Formula & Space group & System & Theory & Remark & Result \\
\hline
zincblende GeSi & F-43m, No. 216 & point defect Ca_Ge, ordered structure, charge state -2, off-center Ca, free-carrier scattering neglected, defect concentration 1 × 10²⁰ cm⁻³ & HSE06 (partly with r2SCAN force constants) + T-matrix and Boltzmann transport & the same calculation in r2SCAN missed its lab check on dopants that give free carriers; from a small supercell, whose images affect the defect strongly; the real, disordered material conducts heat much less well & phonon thermal conductivity kph at 300 K for a Casimir length of 20 nm 6.36 W m-1 K-1; phonon thermal conductivity kph at 300 K for a Casimir length of 100 nm 10.8 W m-1 K-1; phonon thermal conductivity kph at 300 K for a Casimir length of 1000 nm 17.0 W m-1 K-1 \\
InGaZnO4 with an amorphous structure & - & O atom (of a hydroxyl; neighbours Zn at 1.99 Å (which has 4 O), Zn at 2.04 Å (6 O), In at 2.15 Å (6 O); H at 1.007 Å; 1.01 Å from the defect) at interstitial H (charge +1; as a hydroxyl; nearest metals Zn at 2.3 Å, Zn at 2.3 Å, Zn at 2.6 Å, Zn at 2.6 Å and In at 2.8 Å) & LAK on r2SCAN geometries & such values missed their lab check; a learned potential made the glass & C_Q (e²qQ/h) of ¹⁷O -4.55 MHz; EFG asymmetry parameter η 0.26 \\
wurtzite-structure Al0.75Sc0.25N with 16.7% of its cation sites occupied by Ga & - & (0001) thin film, in-plane biaxial strain +2%, one Al28Sc12Ga8N48 quasirandom supercell, homogeneous ferroelectric switching along the path through the planar h-BN-like configuration & DFT-r2SCAN & - & switched charge density along c divided by two (Ps) 107.9 μC/cm2 \\
the gas-phase reaction Zr(NH2)3(NMe2) → Zr(NH2)2(NMe2) + NH2 & - & - & PBE0-D3(BJ) & not checked against measurements & reaction enthalpy for bond cleavage at 298 K 397.8 kJ/mol; ΔrS(298 K, 1 bar) 150 J/(mol K) \\
gas-phase reaction GaMe2(NHiPr) → GaMe2(NH2) + propene & - & - & r2SCAN-D4//PBE0-D3(BJ) & not checked against measurements & ΔrH(298 K) 68.3 kJ/mol \\
gaseous AsOBr2⁺ & - & singlet, rearranged, cation of: dibromooxoarsenic & ωB97X-D3(BJ) & - & As–O distance 1.698 Å; minimum internuclear distance r_min(As–Br) 2.208 Å \\
4 atomic planes of hcp Ru(0001) sandwiched between two fcc Rh(111) electrodes & - & listed from the bottom up, strained by up to 0.4%, close-packed rows parallel, the two leads twinned & DFT-PBEsol & the same calculation in r2SCAN missed its lab check; an idealized interface & work of adhesion between the Ru and the upper Rh 5.49 J m⁻² \\
a-Si3N4 slab terminated by NH2 (4.3 nm⁻²) and NH (4.3 nm⁻²) & - & reaction PH3 → PH2* + H* (with the H going to the surface's N, opening one of the surface's Si-N bonds), lateral cell area: 1.16 nm² & HSE06-D3(BJ)//r2SCAN+rVV10 & not checked against measurements; its edge-sharing tetrahedra may be unusually reactive; one patch of a glass that a learned potential made; the slab has a lower form & energy change from isolated reactants to adsorbed products, surface annealed -0.13 eV \\
GaAs(110) + 1.5 Cl/nm² (adsorbed on the bare surface) & - & removal of one surface atom as GaCl(g), lateral cell area of 1.35 nm² & r2SCAN+rVV10 & not checked against measurements; an upper bound & energy required for removal at the least strongly held site found, any ligands being taken from the surface 2.71 eV \\
clean TiN(100) & - & S atom (bonded to 2 C, and to Ti of the surface) of intact adsorbed thiophene, surface coverage 0.86 nm⁻² & PBEsol ΔSCF on r2SCAN+rVV10 geometries & its lab check passed, but had no case like this & EB(S 2p3/2) (EF = 0, calibrated to one experimental line) 163.11 eV \\
CaF2 & Fm-3m, No. 225 & fluorite structure, (001)[100] shear, other stress components relaxed & DFT-r2SCAN & past the first instability in r2SCAN & strain energy at 45.5% shear strain 275.1 meV atom⁻¹; strain energy at 49% shear strain 308.0 meV atom⁻¹ \\
the gas-phase dissociative ionization e⁻ + GaMeF → GaF⁺ + CH3 + 2 e⁻ & - & - & ωB97M-V//ωB97X-D3(BJ) & not checked against measurements & thermochemical onset at 0 K 11.30 eV \\
O vacancy in the vicinity of the a-Al2O3/a-ZrO2 interface & - & 3-coordinated site (all Zr) in amorphous ZrO2, 5.6 Å away from interface 2 & HISS & one site in one model; a nearby site is lower; a lower state of another sort isn't counted; the defect moves or rebonds away from this site; includes a wider rearrangement of the stack; not converged with the cell's size; a lower structure may be missing; the same calculation in HSE06 missed its lab check & thermodynamic charge-state transition energy (+2/+1) measured from the valence band top of amorphous ZrO2 3.57 eV \\
MoSi2 & I4/mmm, No. 139 & point defect In_Si & LAK + defect scattering theory & not checked against measurements; only the initial slope, as a whole at.% may add far less; may not be converged with the cell's size & Δρ0,avg/c in the dilute limit 21.9 μΩ cm per at.% \\
ion-pair process e⁻ + Fe(CO)2(NO)2 → [Fe(CO)(NO)2]⁻ + [CO]⁺ + e⁻ (gas phase) & - & - & r2SCAN-D4//ωB97X-D3(BJ) & not checked against measurements & thermochemical onset at 0 K 13.82 eV \\
O2/RuO2(110), clean surface & - & intact molecule, surface coverage 0.85 nm^-2 & r2SCAN+rVV10 & the slab's magnetism is unchecked; the slab's magnetism is probably much exaggerated & deformation energy of the surface 0.75 eV; adsorbate contribution to the deformation energy 0.33 eV; interaction energy (E_int) of the distorted fragments, adsorbate and surface -2.30 eV; Ec^nl contribution to E_ads -0.22 eV; ΔE_ZPE on adsorption 0.06 eV; highest harmonic wavenumber of the adsorbate 1049 cm⁻¹ \\